Calculations on a-Ru36W54N10 (amorphized by a melt-quench cycle) with PBEsol (remark: a learned potential made the glass) yield a mass density ρ of 16.1 g cm⁻³.
With PBEsol, we obtain for randomly placed S atoms on Ru sites in Ru [P63/mmc] (3.1 per 100 lattice sites) a calculated density of 12.4 g cm⁻³ and a volume change relative to the perfect crystal with the same number of lattice sites (uncertainty at least 0.5 percentage points) of 0.2 %.
Calculations on solid Ca(dme)(C5H5)2 (molecular crystal, space group Fdd2, 2 formula units per primitive cell) with rev-vdW-DF2 yield a crystal density of 1.283 g cm⁻³, a minimum cell length of 9.079 Å, a second-shortest cell length of 13.475 Å and a longest lattice parameter of 22.044 Å.
With PBEsol, we obtain for amorphous Ti36Si54N10 (melt-quenched) (remark: a learned potential made the glass) a mass density ρ of 4.02 g cm⁻³.
With PBEsol, we obtain for a-Ti36Al24O40 (amorphized by a melt-quench cycle) (remark: its elements have begun to separate, so it may depend on the cell's size; not fully relaxed; a learned potential made the glass) a mass density ρ of 3.84 g cm⁻³.
Calculations on the polar Pca2₁ phase of ZrO2 with 6.25 cat.% Y and H on 3.12% of anion sites (zero stress, one Zr30Y2O62H2 special quasirandom structure (SQS)) with r2SCAN+rVV10 yield a theoretical density of 5.937 g cm⁻³ and an effective polar optical phonon frequency of 310 1/cm.
Calculations on solid Mo(C13H28N3)(NtBu)2Cl (C13H28N3 has SMILES CC(C)N=C([N-]C(C)C)N(C(C)C)C(C)C) (hypothetical molecular crystal isostructural with its tungsten counterpart, space group P-1, 2 formula units per primitive cell) with rev-vdW-DF2 yield a crystal density of 1.240 g cm⁻³.
Calculations on tetragonal (P42/nmc) ZrO2:Ho with Ho at a cation-site fraction of 18.8% and compensating V_O at an O-site fraction of 4.69% (zero stress, one Zr26Ho6O61 special quasirandom structure (SQS)) with r2SCAN+rVV10 (remark: nearer to cubic than to tetragonal) yield a theoretical density of 6.618 g cm⁻³ and an effective polar optical phonon frequency of 246 1/cm.